DFT results

r²SCAN predicts that monoclinic RbTa(PO₄)₂ (C2/m) has an average volume of rubidium atoms by Bader partitioning of 27.6 Å^3, an average volume of tantalum atoms by Bader partitioning of 8.8 Å^3, an average volume of phosphorus atoms by Bader partitioning of 2.9 Å^3 and an average volume of oxygen atoms by Bader partitioning of 17.0 Å^3.
r²SCAN predicts that hexagonal Cr₄GeAsN₂ (P-6m2) has an average volume of chromium atoms by Bader partitioning of 9.2 Å^3, an average volume of germanium atoms by Bader partitioning of 19.7 Å^3, an average volume of arsenic atoms by Bader partitioning of 18.4 Å^3 and an average volume of nitrogen atoms by Bader partitioning of 10.3 Å^3.
r2SCAN+rVV10 predicts that monoclinic Tl₃Mn₂PaTe₆ (C2/m) has an average volume of thallium atoms by Bader partitioning of 31.4 Å^3, an average volume of manganese atoms by Bader partitioning of 14.4 Å^3, an average volume of protactinium atoms by Bader partitioning of 22.1 Å^3 and an average volume of tellurium atoms by Bader partitioning of 38.7 Å^3.
r²SCAN gives monoclinic WSb₂S (C2/m) an average volume of tungsten atoms by Bader partitioning of 14.8 Å^3, an average volume of antimony atoms by Bader partitioning of 29.7 Å^3 and an average volume of sulfur atoms by Bader partitioning of 23.0 Å^3.
r²SCAN predicts that HP-LaPtSn has an average volume of lanthanum atoms by Bader partitioning of 21.4 Å^3, an average volume of platinum atoms by Bader partitioning of 26.7 Å^3 and an average volume of tin atoms by Bader partitioning of 23.6 Å^3.
r²SCAN gives monoclinic CrZn₂Al₈ (C2/m) an average volume of chromium atoms by Bader partitioning of 15.3 Å^3, an average volume of zinc atoms by Bader partitioning of 17.1 Å^3 and an average volume of aluminum atoms by Bader partitioning of 14.9 Å^3.
r²SCAN predicts that tetragonal SrGa₄ (I4/mmm) has an average volume of strontium atoms by Bader partitioning of 19.3 Å^3 and an average volume of gallium atoms by Bader partitioning of 21.3 Å^3.
r²SCAN predicts that hexagonal Mn₄GaSnC₂ (P-6m2) has an average volume of manganese atoms by Bader partitioning of 10.1 Å^3, an average volume of gallium atoms by Bader partitioning of 17.3 Å^3, an average volume of tin atoms by Bader partitioning of 21.6 Å^3 and an average volume of carbon atoms by Bader partitioning of 10.0 Å^3.